Simulation summary

Within rev-vdW-DF2, few-layer InSe (3 layers, stacking order AbbA-BccB-CaaC) (anion positions in capital letters, lowest atomic plane first) (remark: not checked against measurements) is found to have an Ev vs. top-surface vacuum level of -5.707 eV and a CB edge position vs. top vacuum level of -4.989 eV.
Within RPBE//rev-vdW-DF2, the reaction RhCp(CO)2* → Rh(CO)2* + (Cp)* on Rh(111) precovered with 5.7 NH per nm² (1.57 nm² cell) (remark: the barrier may be too high, as the path starts above the reactants' lowest state; DFT didn't follow the whole path; the clean surface's value is doubtful; it binds differently on the clean surface) is found to have a ΔΔE_TS (covered − clean, each vs. gas phase) of 1.49 eV.
Cu2HgSnTe4 (I-42m) (r2SCAN structure) was studied in r2SCAN (remark: without dispersion, so weakly bound layers or chains may lie too far apart; its Fermi surface is small, so slight doping could change this greatly; it has a gap, or nearly one, in some functional, so may be no metal), where its resistivity–mean free path product for transport along a, constant-λ approximation equals 883 ×10⁻¹⁶ Ω m², its (ρ₀λ)_c, constant mean free path equals 953 ×10⁻¹⁶ Ω m² and its ρλ product (constant mean free path, from the direction-averaged conductivity) equals 905 ×10⁻¹⁶ Ω m².
HfF4 adsorbate on TiN(111) with a mixed O/O-H termination (2:1) that completely fills the next-layer N sites (molecular adsorption, coverage 1.08 nm⁻²) was studied in r2SCAN+rVV10 (remark: an idealized termination), where its net QTAIM charge of the adsorbate equals -0.05 e and its adsorbate-induced work-function shift, Δφ equals 1.67 eV.
the reaction Ru(Cp)* → Ru(cyclo[CCHCHCHCH])* + H* on Ru(0001) precovered with 3.9 N per nm² (1.02 nm² cell) was studied in rev-vdW-DF2 (remark: this method missed its lab check on clean surfaces' barriers; the layer rearranges into a higher form than its reference, and a lower one may exist; the search may have missed a lower arrangement of the layer; it binds differently on the clean surface), where its ΔΔE_TS (covered − clean, each vs. gas phase) equals 0.19 eV.
Within PBEsol with spin–orbit coupling + Landauer transport, the Σ19 (331)[1-10] symmetric tilt grain boundary in fcc Ir (remark: the same calculation in r2SCAN missed its lab check) is found to have a RA product of 0.687 fΩ m², an electron reflection coefficient R (mean) of 56.6 % and a Landauer conductance per unit cross-sectional area of 0.8238 ×10¹⁵ S/m².
Within r2SCAN with semicore states, the 28 In atoms in amorphous In-Ga-Zn oxide (In:Ga:Zn = 2:1:2) (defect-free, quenched sample 1) (remark: such values missed their lab check, which had only other elements; a learned potential made the glass) is found to have a site-averaged absolute value of C_Q for ¹¹⁵In (all In sites) of 226 MHz, an average magnitude of C_Q(¹¹⁵In) for the 16 In atoms bonded to 5 O of 231 MHz and an average magnitude of C_Q(¹¹⁵In) for the 9 In atoms bonded to 6 O of 216 MHz.
Within optB88-vdW//rev-vdW-DF2, the reaction CF3C(O)CC(O)CF(O)O* → CF3C(O)CCO* + OCFO* on Cu(111) (remark: the same calculation in rev-vdW-DF2 missed its lab check) is found to have an activation energy from the adsorbed reactant of 0.48 eV.